Calculated properties

## H2Se adsorbed on bare monoclinic HfO2(-111), coverage 0.76 per nm², intact
r2SCAN+rVV10 results
remark: not checked against measurements; at best metastable, as a reacted form is lower in r2SCAN+rVV10
adsorption energy (negative if bound): -0.70 eV

## aqueous species Zr(C4H4O6)(OH)(H2O)4⁺, distorted pentagonal bipyramidal, singlet, ligand bound by 1 alcohol O and 1 carboxyl O, protonated at alcohol O and carboxyl O; ligand, in any protonation state: L-tartrate
ωB97M-V/SMD//B3LYP-D4 with no outer waters results
intrinsic atomic orbital charge on Zr: 1.76 e
intrinsic atomic orbital charge on the L-tartrate ligand: -1.05 e
mean intrinsic atomic orbital charge per water ligand: 0.17 e
intrinsic atomic orbital charge on the hydroxide ligand: -0.39 e
intrinsic atomic orbital charge on the most positive H: 0.442 e

## Ga-Zn-O in the amorphous phase (Ga:Zn at. ratio 1:5), O atom (bonded to 1 Ga and 3 Zn; 2.93 Å from the defect) at an O vacancy holding two H (charge +2; as one H on metal and a hydroxyl; the missing O was bonded to 4 Zn; nearest metals Zn at 1.9 Å, Zn at 1.9 Å, Zn at 2.3 Å, Zn at 2.9 Å and Zn at 3.1 Å)
LAK on r2SCAN geometries results
remark: such values missed their lab check; a learned potential made the glass
quadrupole coupling C_Q of ¹⁷O: 2.54 MHz

## a Ga vacancy with added 3 H near the interface of Al2O3 on GaN(0001), 0.8 Å into the GaN from interface 1, the Ga face, (0001), of GaN against Al2O3
HISS results
remark: one site in one model; a broken-symmetry spin state; not checked against measurements
binding energy (positive if bound) relative to 3 free H atoms (charge 0 before and after): 14.29 eV

## gaseous Co(CO)2, name: dicarbonylcobalt
binary-encounter-Bethe (BEB) theory on G0W0 levels//ωB97X-D3(BJ) results
remark: not checked against measurements
total electron-impact ionization cross section at 50 eV: 9.42 Å²
total electron-impact ionization cross section at 70 eV: 10.5 Å²
total electron-impact ionization cross section at 100 eV: 10.9 Å²
total electron-impact ionization cross section at 200 eV: 9.72 Å²
total electron-impact ionization cross section at 500 eV: 6.44 Å²
total electron-impact ionization cross section at 1000 eV: 4.13 Å²

## dissociation of adsorbed Si2Cl6 into 2 adsorbed SiCl3 on the Si-terminated CoSi2(111) surface precovered with 16.1 Si per nm², 1.12 nm² cell
harmonic transition-state theory on rev-vdW-DF2 results
remark: this method missed its lab check on clean surfaces' barriers; a lower path, on which other bonds change too, may exist; only an estimate, as no saddle converged; may be too fast, as any rise to the separated fragments isn't counted
log10 of the forward rate constant in s⁻¹ (200 °C): -1.4
log10 of the forward rate constant in s⁻¹ (300 °C): 1.1
log10 of the forward rate constant in s⁻¹ (400 °C): 2.9
log10 of the reaction probability per collision from the gas (300 °C): -12.2

## interstitial O at the (11-21)[1-100] symmetric tilt grain boundary in hcp Ti, one O atom per 0.25 nm² of boundary, pulled along its normal at 0 K with the lateral lattice held, 36-site bicrystal 5.1 Å across at its narrowest with boundaries 13 Å apart, strain counted from the clean bicrystal's length
r2SCAN results
remark: a lower structure of the boundary may exist; the cell's two boundaries interact; the boundary hardly binds this guest, so it's unlikely to reach this coverage; not fully relaxed
radius of the largest void, to the nearest nucleus (at 33% strain): 3.2 Å
largest lateral slip between neighbouring atoms (at 33% strain): 2.5 Å

## Si(110) with a full monolayer of atomic H in atop positions, ordered monolayer of the alkyne C14H26 (Si-H* + R-C≡CH → Si-CH=CHR*, R = dodecyl), 3.19 molecules per nm², 2 per cell
BEEF-vdW on rev-vdW-DF2 geometries results
remark: this kind of calculation missed its lab check; such changes were mostly too negative
change in work function on coating (the step in the vacuum level, with no band bending): -0.75 eV